DFT results

According to AM05, tetragonal AsNp2P in P4/mmm, tetragonal (remark: doubtful: it includes the strain energy of another functional's geometry) has an energy of mixing from NpAs and NpP in the Pm-3m structure of 18.27 meV/atom.